{"formula": "WTiSiGe3", "sg": "Cm, no. 8", "xc": "PET-OMAD-S (machine-learned potential)", "lowest Γ-point phonon frequency excluding acoustic modes (imaginary reported as negative) [cm⁻¹]": 133.5}
{"formula": "InNbCu4", "sg": "F-43m", "xc": "DFT (r2SCAN)", "remark": "doubtful", "density of states N(E) averaged over approximately E_F ± 0.2 eV [states/eV per atom]": 0.505, "maximum local spin moment [Bohr magnetons]": 1.413}
{"formula": "Cu2VS4", "sg": "P-42m", "case": "+1.6% biaxial strain in the (001) plane", "xc": "r²SCAN+D3(BJ)", "lattice constant a [angstrom]": 5.443, "c [angstrom]": 4.859, "mass per unit volume [g/cm^3]": 3.533, "average nearest-neighbor distance [angstrom]": 2.200, "minimum first-shell distance around V [angstrom]": 2.172, "maximum first-shell V–neighbour separation r_max [angstrom]": 2.172}
{"formula": "IrCu8", "sg": "I4/mmm, no. 139", "case": "ε_[110] = +1.5%, uniaxial", "xc": "DFT (PBEsol)", "calculated VBM–CBM gap [eV]": 0.00}
{"formula": "CoNiGeSi", "sg": "Pmn2_1, no. 31", "case": "in the unit cell of IrNiGeSi", "xc": "SCAN", "remark": "doubtful", "density of states N(E) averaged over approximately E_F ± 0.2 eV [states/eV per atom]": 0.287}
{"formula": "LiGaGe", "sg": "F-43m, no. 216", "xc": "DFT (PBEsol)", "density of states N(E) averaged over approximately E_F ± 0.2 eV [states/eV per atom]": 0.032}
{"formula": "hexagonal Sb2Te", "sg": "P-3m1", "case": "+3% biaxial strain in the (0001) plane", "xc": "r²SCAN+D3(BJ)", "strain component in the direction normal to (0001) [%]": -3.672}
{"formula": "Nb2W2CN3", "sg": "Pmm2, no. 25", "xc": "DFT (r2SCAN)", "electron-phonon coupling constant λ": 0.729, "electron mean free path at room temperature [nm]": 3.425}